DFT results

At the SevenNet-l3i5 (machine-learned potential) level, tetragonal Mg₂SO (space group P4/mmm, No. 123) shows a cell volume per atom of 13.8 Å3/atom.
At the RPBE level, a neutral vacant N site (Va_N) (next to 2 Hf, 2 Ti and 2 Zr) in monoclinic ordered Hf₀.₄Zr₀.₂Ti₀.₄N (space group C2/m, No. 12) (supercell size: 30 atoms) shows a mean density of states in a window of roughly ±0.4 eV centred on EF of 0.409 states/eV per atom.
According to HSE06, the (110) facet of HP3-silicon(IV) sulfide (7.6 Å thick film) has a calculated minimum direct band gap of 3.411 eV.
At the LDA level, an atomically thin sheet of 1T-PtSSe (2 monolayers) (remark: doubtful) shows an electron affinity χ of 4.58 eV.
At the PBE level, the (112̄0) facet of trigonal ordered Sn₀.₂₅Si₀.₇₅ (space group P3m1, No. 156) (H-terminated 10.0 Å slab) shows an electron affinity χ of 3.34 eV.
At the r2SCAN level, neutral antisite In on the Sc sublattice (In_Sc) in orthorhombic ordered Sc₀.₅In₀.₅N (space group Pmn2₁, No. 31) (supercell size: 32 atoms) shows a mean outward displacement of first-shell atoms from the defect site of 0.062 Å and a largest displacement magnitude among host-lattice atoms of 0.082 Å.
According to PET-OMAD-S+D3(BJ) (machine-learned potential), monoclinic Al₇SnTe₂Se₂S₄ (space group Cm, No. 8) (dopant pair: middle) has an E_int of the pair (< 0 for attraction) of 0.122 eV.
At the r2SCAN level, a neutral vacant Al site (Va_Al) in tetragonal Rh₂CoNiAl₄ (space group P4/mmm, No. 123) (pure-element reservoirs, 32-atom supercell) (remark: doubtful: it includes the strain energy of another functional's geometry) shows an E_f of 2.70 eV.
According to LDA, the (101̄0) facet of hexagonal NbSiC₂ (space group P6₃mc, No. 186) (8.2 Å thick film) has a mean density of states in a window of roughly ±0.2 eV centred on EF of 0.277 states/eV per atom.
According to PBE, CaGa2GeTe (space group P63mc) has an elastic stiffness coefficient c44 of 20.02 GPa, a ν (Hill average) of 0.241, an aggregate compressional wave velocity VP of 3.950 km/s, a shear sound speed (polycrystalline) of 2.307 km/s and a Debye temperature from elastic wave velocities of 253.3 K.
According to SevenNet-l3i5 (machine-learned potential), monoclinic TaVH (space group Cm, No. 8) has a heat of formation of -0.07 eV per atom.
According to PET-OMAD-S (machine-learned potential), B substituting for Ga in GaAlN2 (space group P3m1) (1 in 9) has a substitution energy E_sub of 0.02 eV.